Computed values

The band of the rock of CH3 bonded to C (the 2nd highest in wavenumber of 4 such; 4 modes per cell) at the reacting site after the step O-H* + Mo(NtBu)2(NMe2)2 → O-Mo(NtBu)2(NMe2)* + HNMe2 on OH-terminated α-cristobalite SiO2(101) with 4.9 single Si-OH groups per nm² (1.6 nm² per periodic cell) was studied in PBEsol (remark: not checked against measurements; the product may have lower forms; rough, from few k-points), where its infrared intensity (per cell, summed over both in-plane directions) equals 5.9 km/mol.